First-principles data

Formula & Space group & Case & Method & Remark & Result \\
\hline
zirconium nickel gallium antimonide (Zr$_2$Ni$_4$GaSb) & P-3m1 & - & MACE-MPA-0 (machine-learned potential) & without LO-TO splitting & top optical phonon 228 cm-1 \\
(001) intermetallic Y$_3$Au$_4$Ga$_2$ surface & C2/m & film 7.7 angstroms in thickness & r2SCAN & - & work function 4.02 eV \\
GaAl3N2As2 & P3m1 & neutral As-on-Ga antisite, 32-atom cell, from the pure elements & mBEEF & doubtful: it includes the strain energy of another functional's geometry & defect formation energy 2.23 eV \\
(100) Ge$_5$Si$_3$C$_2$ surface & Imm2 & film 3.6 angstroms in thickness & LDA & doubtful & work function 4.48 eV \\
Li3ClI2 & Imm2 & (100) surface, 4.3 Å film & PBEsol & - & ionization energy 6.79 eV \\
intermetallic Mg$_3$Sc$_4$Cu & P4/mmm & Cd atom occupying a Mg lattice site (13-fold site), 1 in every 12 substituted & r2SCAN & - & lattice constant a 3.271 Å; lattice constant c 16.24 Å; mean distance from the doped site to its 13 nearest neighbours 3.231 Å; change in volume per atom -0.713 % \\
intermetallic Mg$_2$YPt$_9$ & P4/mmm & Cd atom occupying a Mg lattice site, 1 in every 4 substituted & r²SCAN+SOC & - & substitution energy 1.56 eV \\
SnSb2Te4 & R-3m & W substituting for Sb, 1 in 8 & r2SCAN & - & net spin moment of the cell 3 μB; largest spin moment on one atom 2.014 μB \\
cobalt titanium silicide (CoTi$_2$Si$_2$) & P4/mbm & (100)-oriented surface, film 5.9 angstroms in thickness & HSEsol & doubtful: it includes the strain energy of another functional's geometry & surface energy 2.80 J/m2 \\
(100) zircon-type VLuO$_4$ surface & - & film 3.5 angstroms in thickness & HISS+SOC & - & electron affinity 3.06 eV \\
8H-ZnS & - & vanadium atom occupying a Zn lattice site (site 2 of 4), 1 in every 24 substituted & r2SCAN & doubtful: the run may have ended in a false, metastable or unconverged electronic or spin state & mean distance from the doped site to its 4 nearest neighbours 2.385 Å \\
Hf6PtTe2 & P-62m & - & PET-OMat-S (machine-learned potential) & - & energy of formation -0.52 eV/atom \\
intermetallic Mg$_3$TaTi$_2$Os$_6$ & Cmmm & - & r2SCAN & - & transverse speed of sound in a polycrystal 2.626 km/s; elastic Debye temperature 353.4 K \\
Li2ZrCoCu2Al3 & Amm2 & - & r²SCAN+rVV10 & - & energy of formation -0.19 eV/atom \\
intermetallic Sc$_4$InAl & Amm2 & - & LDA & - & density of states within about 0.4 eV of the Fermi level 1.208 states/eV per atom \\
Zn3In & Cmcm & (110) surface, 9.7 Å film & HSE12 & doubtful & density of states within about 0.2 eV of the Fermi level 0.277 states/eV per atom \\
intermetallic Pd$_3$Pt$_3$NiSn & Amm2 & - & SevenNet-0 (machine-learned potential) & - & bulk modulus 185 GPa \\
intermetallic Pd$_3$Pt$_3$AlIn & C2/m & - & PBEsol & - & calculated band gap 0.00 eV \\
strontium tantalum niobium oxide (Sr$_2$TaNbO$_7$) & Amm2 & - & PBEsol & - & mean electron mass 0.68 m_e \\
MgNi4Zn & F-43m & Ga substituting for Zn, 1 in 4 & PBEsol & - & substitution energy -0.30 eV \\
intermetallic MgHf$_4$Zr$_5$ & P4/mmm & - & r²SCAN+SOC & - & density of states within about 0.4 eV of the Fermi level 1.191 states/eV per atom \\
Ba$_7$F$_{12}$Cl$_2$ & P-6 & Te atom occupying a Cl lattice site (18-fold site), 1 in every 4 substituted & r2SCAN & - & net spin moment of the cell 1 μB \\
MnIrPt2 & P4/mmm & neutral Mn-on-Pt antisite, 32-atom cell, from the pure elements & SevenNet-0 (machine-learned potential) & - & defect formation energy -0.08 eV \\
intermetallic FeCo$_2$Pt & P4mm & - & r2SCAN & - & net moment 1.75 μB/atom \\
nickel oxide (Ni$_3$O$_8$) & R-3 & N atom occupying an O lattice site (4-fold site), 1 in every 24 substituted & HSE06 & not the ground state & density of states within about 0.4 eV of the Fermi level 0.144 states/eV per atom; spin polarisation near the Fermi level 100 %; net spin moment of the cell 11 μB; largest spin moment on one atom 1.560 μB \\
intermetallic Ca$_4$Ag$_3$Bi$_8$ & P-4m2 & neutral vacant Ag site (site 3 of 3), supercell size: 30 atoms & r2SCAN & - & density of states within about 0.4 eV of the Fermi level 0.535 states/eV per atom \\
MgHf5Ir6 & C2/m & - & LDA & - & density of states within about 0.4 eV of the Fermi level 0.612 states/eV per atom \\
intermetallic MgGa$_2$ & Fd-3m & neutral vacant Ga site, supercell of 48 atoms, under gallium-rich conditions & HSE06 & doubtful: it includes the strain energy of another functional's geometry & defect formation energy -0.40 eV \\
Sn$_2$Pb$_8$S$_5$Se$_5$ & P-1 & Sb atom occupying a Sn lattice site, 1 in every 4 substituted & PBEsol & doubtful & substitution energy 0.88 eV \\
intermetallic TaW$_5$Mo$_3$ & P-1 & neutral vacant Mo site (site 3 of 4), 36-atom host supercell, chemical potentials taken from the elemental phases & PBEsol & - & defect formation energy 3.85 eV \\
CaSnO3 & - & (110) film, about 12 Å thick (on the ordered crystal's own axes), with Sr for the outermost Ca & PBEsol+D3(BJ) & doubtful: the cells may differ in a second way, such as a distortion that only some of them made, so their differences needn't come from the stated change & electron affinity 3.12 eV \\
strontium phosphide (SrP) & P-62m & Si atom occupying a P lattice site (site 1 of 2), 1 in every 18 substituted & vdW-DF & doubtful: the moment doesn't fit the electron count, so bands are partly filled on this k-mesh & net spin moment of the cell 0.500 μB; largest spin moment on one atom 0.190 μB \\